Computed values

Q: What does r²SCAN give for Al6Co5Fe [Cmmm, No. 65]?
A: The bulk modulus B is 197 GPa.

Q: What does r²SCAN give for AlMnPt [P6_3/mmc, No. 194]?
A: The nearest-neighbour Pt–Al distance is 2.50 Å and the shortest Mn–Mn bond length is 2.75 Å.

Task: estimate the r2SCAN shifted to the HSE06 gap result for IO8P2Tl [C2/m, No. 12].
Answer: long-wavelength refractive index 1.99, electronic dielectric constant 3.96, RI at 589 nm 2.08, long-wavelength birefringence 0.116, 589 nm birefringence 0.150 and Abbe number (ν_d) 14

Q: What does r²SCAN give for Al6C3N2 [R-3m]?
A: The C11 is 349 GPa, the C12 is 120 GPa, the C13 is 60.6 GPa, the C33 is 420 GPa, the C44 is 103 GPa and the C14 is -0.7 GPa.

Task: estimate the r2SCAN+U result for kozyrevskite (As2Cu4O9).
Answer: Curie-Weiss temperature θ_CW -60 K

Task: estimate the r²SCAN result for Al5Ga7 [C2/m, No. 12].
Answer: CIELAB lightness L* 98, a* (CIELAB colour) 0.00, b* 0.00 and chroma (C*_ab) 0.00

Task: estimate the r2SCAN+U result for F6NiRh [P312, No. 149].
Answer: bulk/shear modulus ratio 2.02, speed of longitudinal sound waves 5.24 km/s, transverse speed of sound 2.86 km/s, mean sound velocity v_m 3.19 km/s, Debye temperature 421 K and amorphous limit of the lattice thermal conductivity 1.2 W m-1 K-1

Task: estimate the r²SCAN result for Pd5Ge [C2/m].
Answer: E_form -0.27 eV atom⁻¹

Task: estimate the r2SCAN+U shifted to the HSE06 gap result for NbNiO4 [P2/c, No. 13].
Answer: RI at 589 nm (32° from the c axis) 3.19, index of refraction along b at a wavelength of 589 nm 4.06 and RI at 589 nm (vibration direction 36° from a) 4.18

Q: What does r²SCAN give for AgMoO6Sr2 [P2_1/c, No. 14]?
A: The maximum local spin magnetic moment μ_spin within a sphere is 0.36 μB and the min E(other magnetic orders) − min E(altermagnetic orders) is -22 meV per magnetic atom.

Task: estimate the r2SCAN+U result for MgMnO5Si [P-1, No. 2].
Answer: electron effective mass at 16° from the c axis 6.3 m_0, m_e* (7° from [100]) 9.8 m_0 and electron effective mass at 11° from the normal to the ac plane 15 m_0

Task: estimate the r²SCAN result for Ti2CuSi2 [C2/m].
Answer: absorptive part of the interband relative permittivity at 0.5 eV 37, absorptive part of the interband relative permittivity at 0.75 eV 30, absorptive part of the interband relative permittivity at 1 eV 36, absorptive part of the interband relative permittivity at 1.25 eV 29, absorptive part of the interband relative permittivity at 1.5 eV 22 and absorptive part of the interband relative permittivity at 2 eV 18

Task: estimate the r²SCAN result for Al4CuPd2 [P4/mmm, No. 123].
Answer: C11 229 GPa, C12 63.4 GPa, C13 119 GPa, C33 183 GPa, C44 76.6 GPa and C66 28.1 GPa

Task: estimate the r²SCAN result for ClO8Pr3Si2 [C2/c, No. 15].
Answer: C11 158 GPa, C12 75.4 GPa, C13 92.3 GPa, C22 194 GPa, C23 81.0 GPa and C33 203 GPa

Task: estimate the r²SCAN result for Rb2AgPu3O12 [R-3m].
Answer: E_form -2.17 eV atom⁻¹

Task: estimate the r²SCAN result for Sc3HfFe8 [R3m].
Answer: electronic density of states N(E_F) with SO coupling 0.29 per eV per atom and atomisation energy per atom including spin-orbit effects 4.77 eV atom⁻¹

Task: estimate the r2SCAN+U result for calcium manganese pyrophosphate (CaMnP2O7) [P2_1/c, No. 14].
Answer: nearest-neighbour P–O distance 1.52 Å, nearest-neighbour Mn–O distance 2.16 Å and nearest-neighbour Ca–O distance 2.29 Å

Q: What does r²SCAN give for Ca2Ir2Zn3 [C2/m]?
A: The unscreened plasma energy of the conduction electrons is 4.04 eV, the minimum unscreened plasma energy over polarizations is 2.82 eV, the lowest bulk plasmon energy is 11.59 eV, the localized surface plasmon resonance quality factor −ε_1/ε_2 at 633 nm is 0.52, the opaque-surface solar absorptance α_sol is 40 % and the daylight transmittance of a 10 nm film is 37 %.

Task: estimate the r²SCAN result for LaRhSi2 [P2_1/m, No. 11].
Answer: CIELAB lightness L* 74, a* (CIELAB colour) -1, b* 3 and chroma (C*_ab) 4

Task: estimate the r2SCAN+rVV10 result for RbMg2Cd2Sb3 [P-4m2].
Answer: nearest-neighbour Cd–Sb distance 2.84 Å, nearest-neighbour Mg–Sb distance 2.84 Å and nearest-neighbour Rb–Sb distance 3.94 Å

Q: What does r2SCAN shifted to the HSE06 gap give for dysprosium(III) sulfide (Dy2S3) [Pnma, No. 62] (remark: 4f levels left out)?
A: The theoretical offset of the absorption onset above the band gap is 0.72 eV, the energy at which direct absorption first reaches 10 per micrometre is 2.82 eV, the α at 589 nm (direct transitions only) is 1.2 per μm and the η_max of an ideal 0.5 μm thick solar cell (direct transitions only) is 14.1 %.

Task: estimate the r2SCAN+rVV10 result for ClS2SbSn [P2_1/m, No. 11].
Answer: nearest-neighbour Sb–S distance 2.37 Å and nearest-neighbour Sn–Cl distance 2.58 Å

Q: What does r²SCAN give for Sc4SiSb [C2/c]?
A: The number of electrons in occupied 5p states per Sb atom is 4.0 and the band center ε_5p − E_F of occupied Sb states is -3.40 eV.

Task: estimate the r²SCAN result for Al3TaTi4 [P4/mmm, No. 123].
Answer: CIELAB lightness L* 80, a* (CIELAB colour) -1, b* 3 and chroma (C*_ab) 3

Task: estimate the r²SCAN result for Mn3Ru4Al [Pmmm].
Answer: absorptive part of the interband relative permittivity at 3 eV 23 and absorptive part of the interband relative permittivity at 5 eV 9.1

Q: What does r2SCAN+U give for F6InO2W2 [Cm, No. 8]?
A: The nearest-neighbour W–O distance is 1.88 Å, the nearest-neighbour W–F distance is 1.90 Å and the nearest-neighbour In–F distance is 2.46 Å.

Task: estimate the r²SCAN result for Co3AuSi6 [R-3m].
Answer: unscreened plasma energy of the conduction electrons 5.30 eV, minimum unscreened plasma energy over polarizations 2.55 eV, lowest bulk plasmon energy 19.55 eV, opaque-surface solar absorptance α_sol 46 %, daylight transmittance of a 10 nm film 38 % and spectral width of the hyperbolic regime 0.03 eV

Task: estimate the r2SCAN shifted to the HSE06 gap result for GdO8SmV2 [I-4m2, No. 119].
Answer: long-wavelength refractive index 2.03, electronic dielectric constant 4.13, RI at 589 nm 2.08, long-wavelength birefringence 0.163, 589 nm birefringence 0.177 and Abbe number (ν_d) 28

Task: estimate the r²SCAN result for GdMg2Cu9 [P63/mmc].
Answer: bulk modulus B 112 GPa

Task: estimate the r²SCAN result for DyFe5P3 [Pnma].
Answer: total magnetic moment without the 4f contribution 0.00 μB per formula unit

Q: What does r2SCAN shifted to the HSE06 gap with spin–orbit coupling give for ZnAl2Te4 [I-4]?
A: The long-wavelength refractive index is 2.71, the electronic dielectric constant is 7.37, the RI at 589 nm is 2.99, the long-wavelength birefringence is 0.003, the 589 nm birefringence is 0.011 and the energy at which direct absorption first reaches 1 per micrometre is 2.45 eV.

Q: What does r²SCAN give for Ga3NO3 [R-3m, No. 166]?
A: The density of states effective mass for electrons is 0.24 m_0, the N_c at room temperature is 3e+18 cm⁻³, the ΔE to next CB is 2.17 eV, the hole effective mass is 2.6 m_0, the m_h* (DOS) is 5.4 m_0 and the effective valence band density of states (300 K) is 3.2e+20 cm⁻³.